Simulation summary

formula & space group & case & method & result \\
\hline
Cu3Au-type VPt3 & - & - & PBEsol & resistivity at 300 K 16.0 μΩ cm \\
BaPtGe3 & I4mm & - & r2SCAN & rms displacement along one axis at 0 K (Ba) 0.037 Å; rms displacement along one axis at 0 K (Pt) 0.031 Å; rms displacement along one axis at 0 K (Ge) 0.043 Å \\
InCrF4 & C2/c & at 300 kelvin & r2SCAN+U & median free path (heat carriers) 2.0 nm; median speed (heat carriers) 2.4 km/s; median lifetime (heat carriers) 0.66 ps \\
half-Heusler HoPdBi & - & - & r2SCAN & mean on site force constant (Ho) 113 N/m; mean on site force constant (Pd) 93 N/m; mean on site force constant (Bi) 124 N/m \\
Zn2ScSbO6 & R3 & electrons & r2SCAN + spin-orbit coupling & Seebeck coefficient at 300 K (doping 1e+18 per cm³) -357 μV/K; Seebeck coefficient at 300 K (doping 1e+19 per cm³) -171 μV/K; Seebeck coefficient at 300 K (doping 1e+20 per cm³) -49 μV/K \\
SrBiO(AsO4) & P-1 & at 300 kelvin & r2SCAN & lattice thermal conductivity 2.9 W/(m K); isotopically pure lattice thermal conductivity 2.9 W/(m K); lattice thermal conductivity in 100 nm grains 2.2 W/(m K); lattice thermal diffusivity 1.4 mm²/s; isochoric heat capacity 2.05 MJ/(m³ K); heat capacity weighted anharmonic linewidth percent of frequency 2.9 \\
Ba3Ta2S8 & P2/m & negative charge carriers (e⁻) & HSE06 + spin-orbit coupling & Seebeck coefficient at 900 K (doping 1e+18 per cm³) -553 μV/K; Seebeck coefficient at 900 K (doping 1e+19 per cm³) -356 μV/K; Seebeck coefficient at 900 K (doping 1e+20 per cm³) -170 μV/K; Seebeck coefficient at 900 K (doping 1e+21 per cm³) -24 μV/K \\
AgIrS2 & P21/m & - & HSE06 + spin-orbit coupling & undoped conductivity over relaxation time (best conducting, 900 K) 0.00032 ×10¹⁸ per Ω m s; undoped conductivity over relaxation time (second, 900 K) 0.00028 ×10¹⁸ per Ω m s; undoped conductivity over relaxation time (third, 900 K) 0.00025 ×10¹⁸ per Ω m s \\